{"formula": "alpha-Ga2O3", "case": "Al-on-Ga substitution (AlGa), with the pure elements as reservoirs", "xc": "DFT-HSE06", "remark": "not checked against measurements", "defect formation enthalpy with the Fermi energy at midgap [eV]": -2.94, "stable charge state q at midgap EF [e]": 0.00, "formation energy at the VBM for charge state +2 [eV]": -3.89, "formation energy at the VBM for charge state 0 [eV]": -2.94}